Calculated properties

We ran DD-PBE0 on the N_O defect in a-Ga-Zn-O (Ga/Zn = 2/1) (remark: a learned potential made the glass; not checked against measurements, and a related check on crystals missed) and found that its σ[ε(+1/-1)], site-to-site is 0.22 eV and its intersite standard deviation of the height of the (+1/-1) level above the top of the valence band is 0.29 eV. When an extra H atom placed interstitially in amorphous In-Ga-Sn-Zn oxide with In:Ga:Sn:Zn = 2:1:1:2 is calculated with HISS (remark: a learned potential made the glass; not checked against measurements), the std. dev. among sites of the +1/-1 transition energy level (only hydride sites kept for q = -1) is 0.18 eV. We ran HSE on interstitial H in amorphous In2O3 (in cells of 150 atoms) (remark: a learned potential made the glass; not checked against measurements; the RPA puts such levels lower in energy) and found that its std. dev. among sites of the +1/-1 transition energy level (only hydride sites kept for q = -1) is 0.19 eV.